Simulation summary

formula  case  method  remark  result
free-standing (001) slab of polar orthorhombic (Pca21) HfO2 with 4 cation layers  polar axis c, bare, faces named by its polarization as cut  r2SCAN+rVV10  not checked against measurements; the film left that phase as it relaxed, and what it became depends on the search  mean bond distance from O to its 2 nearest-neighbor cations at the surface the polarization points away from 2.02 Å; average net Bader charge of O with 2 cation neighbors at the P− surface -1.28 e; mean bond distance from O to its 3 nearest-neighbor cations at the surface the polarization points away from 2.08 Å; average net Bader charge of O with 3 cation neighbors at the P− surface -1.32 e
free-standing (100) slab of polar orthorhombic (Pca21) ZrO2 with 8 cation layers  polar axis c, in-plane lattice relaxed, with areas as cut, bare  r2SCAN+rVV10  not checked against measurements; the film left that phase as it relaxed, and what it became depends on the search  mean cation–O bond length for 2-coordinate O at the surface 1.99 Å; Bader partial charge averaged over surface oxygen atoms bridging 2 cations -1.25 e; mean cation–O bond length for 4-coordinate O at the surface 2.23 Å; Bader partial charge averaged over surface oxygen atoms bridging 4 cations -1.37 e
free-standing (101) slab of polar orthorhombic (Pca21) Hf0.5Zr0.5O2 with 8 cation layers  polar axis c, Hf and Zr in alternate planes, with 1 × (O²⁻ added on the positive face and O²⁻ taken off on the negative face) per 37 Å² cell  r2SCAN+rVV10  not checked against measurements; it may have no barrier to the lower form; only metastable  mean bond distance from O to its 2 nearest-neighbor cations at the surface the polarization points away from 2.06 Å; average net Bader charge of O with 2 cation neighbors at the P− surface -1.34 e; mean bond distance from O to its 3 nearest-neighbor cations at the surface the polarization points away from 2.13 Å; average net Bader charge of O with 3 cation neighbors at the P− surface -1.31 e
self-standing TiO2(001) film of 3 cationic layers derived from the bulk brookite structure  indexed on a 9.2 × 5.4 × 5.1 Å cell, bare  r2SCAN+rVV10  not checked against measurements; it may have no barrier to the lower form; only metastable  mean cation–O bond length for 2-coordinate O at the surface 1.85 Å; Bader partial charge averaged over surface oxygen atoms bridging 2 cations -1.10 e; mean cation–O bond length for 3-coordinate O at the surface 1.98 Å; Bader partial charge averaged over surface oxygen atoms bridging 3 cations -1.18 e